Computed values

crystal	space group	case	functional	remark	result	measured
GaInO₃	C2/m	-	PBEsol	-	enthalpy of formation -1.7 eV atom⁻¹	-
O₂Si	C2	+1% (001) biaxial strain	HSE06@PBE	-	theoretical energy gap 7.4 eV	unstrained O2Si (amorphous): band gap = 8.9 eV (approximate)
Co₂CuNi	Cm	-	PET-OMat-S (machine-learned potential)	-	enthalpy of formation 0.1 eV atom⁻¹	-
Ni	-	-	PBE	-	θ_D from the mean sound velocity 488.8 K	Debye temperature = 450 K (calorimetric, low-temperature limit)
Cd₃HgMg₂Te₆	Cm	-	MACE-MPA-0 (machine-learned potential)	-	G_Hill 12.40 GPa; modulus of elasticity (Hill average) 33.09 GPa; Poisson's ratio (Hill) 0.335; polycrystalline longitudinal elastic wave velocity v_l 3.106 km/s; S-wave velocity of the polycrystalline material 1.549 km/s; θ_D from the mean sound velocity 156.4 K	-
rosiaite-type NiSb2O6	P-31m	-	PBEsol	doubtful	directionally averaged hole effective mass (harmonic mean) 3.602 m0	-
Al₃As₂Sb	I4̄m2	-	PBEsol	-	lowest zone-center optical phonon frequency (negative if imaginary) 67.35 cm-1	-
NiPd	R3̄m	-	PET-OMat-S (machine-learned potential)	-	enthalpy of formation 0.0 eV atom⁻¹	-
NiPdSi₄Ti₂	Pm	-	PBEsol	without LO-TO splitting	highest phonon wavenumber at q = 0 (without LO–TO splitting) 464 cm-1	-
Ga3AlSb3As	Amm2	+1.2% biaxial strain in the (001) plane	PBE	-	atomic volume 29 Å3/atom	-
Y3Ni4Sn2Ge2	Immm	-	PBE	-	net magnetic moment μ 0.0 μB/atom	-
Ba₂LaNbS₆	C2/m	-	PBE	-	D_calc 4.227 g/cc; ⟨d_NN⟩ 2.644 angstrom; lattice parameter along the a axis 12.43 angstrom; length of lattice vector b 7.225 angstrom; cell length c 7.418 angstrom; cell angle beta (conventional cell) 124.5 deg	-